Calculated properties

At the GW (G₀W₀@HSE06) level, InCdGaF₆ in P312, no. 149 ((0001) plane strained biaxially by +3.6%, remaining dimensions unchanged) shows a calculated bandgap energy of 6.27 eV.
Experiment gives unstrained La2O3 (P-3m1) a band gap of 5.4 eV. At the DFT-HSE06 level, hexagonal lanthanum(III) oxide (+1.8% [11̄00]/[0001] shear strain) shows a calculated bandgap energy of 5.27 eV.
According to DFT-PBEsol, NbRhCu in I4mm has a calculated bandgap energy of 0.00 eV.
According to HISS, indium monobismuthide in I4/m, no. 87 has a calculated bandgap energy of 0.00 eV.